Calculated properties

[r2SCAN+rVV10] polar o-phase (Pca21) Hf₀.₅Zr₀.₅O₂ (111) layer between two grounded Ir (111) contacts, 6 cation planes thick, ordered alloy, fcc Ir strained to fit the film, abrupt single-domain model, polarization counted from cubic fluorite, at the interface that the polarization points away from (remark: not checked against measurements): density of atomic contacts across the interface between film-side O and electrode-side Ir = 8.8 per nm², smallest interatomic separation between film-side O and electrode-side Ir = 1.98 Å, average length of interfacial contacts between O atoms of the film and Ir atoms of the electrode = 2.14 Å, density of atomic contacts across the interface between film-side Hf and electrode-side Ir = 15.5 per nm², smallest interatomic separation between film-side Hf and electrode-side Ir = 2.99 Å, average length of interfacial contacts between Hf atoms of the film and Ir atoms of the electrode = 3.45 Å